Computed values

At the DD-PBE0 on HSE06 geometries level, a vacant Si site next to F at an interstitial site in 4H-SiC (4H polytype, charge 0, spin 3/2, on the hexagonal site of Si, about Cs symmetry, nucleus: C with 4 Si at 1.87 to 1.89 Å, 2.86 Å from the atom with the most spin, mean of 2 alike) (remark: a state with opposed spins is lower; not HSE06's ground state) shows a ¹³C isotropic hyperfine parameter a_iso of 7.53 MHz, an anisotropic ¹³C HFC A_aniso (A∥ = A_iso + 2A_aniso) of 1.54 MHz and a spin density integrated over the atom's Voronoi cell of 0.043 electrons.